Computed values

[DFT-r2SCAN] monoclinic HfO2, silver replacing hafnium (Ag_Hf), q = +1: mean QTAIM charge q(Hf) of 3 atoms 3.4 Å from the centre of the defect = 2.65 e, atoms-in-molecules (AIM) charge of one oxygen atom 3.4 Å from the defect's center = -1.29 e, mean QTAIM charge q(Hf) of 2 atoms 3.6 Å from the centre of the defect = 2.66 e, atoms-in-molecules (AIM) charge of one oxygen atom 3.6 Å from the defect's center = -1.29 e, atoms-in-molecules (AIM) charge of one oxygen atom 4.3 Å from the defect's center = -1.31 e